MnFeSi8 in Cmmm, no. 65 was studied in LDA (remark: doubtful: it includes the strain energy of another functional's geometry), where its enthalpy of formation equals -0.24 eV atom⁻¹. Within HISS, NiW3B4 in Cm, no. 8 is found to have a density of states within about 0.2 eV of the Fermi energy of 0.221 states/eV per atom. Ag2SbAlS4 in I-4, no. 82 was studied in PET-OMat-S (machine-learned potential) (remark: without LO-TO splitting), where its maximum zone-center phonon frequency (no LO-TO splitting) equals 384 cm^-1. silyl chloride in Pmn2_1, no. 31 was studied in PET-MAD-S 1.6+D3(BJ) (machine-learned potential), where its lowest Γ-point phonon frequency excluding acoustic modes (imaginary reported as negative) equals 57.74 cm^-1.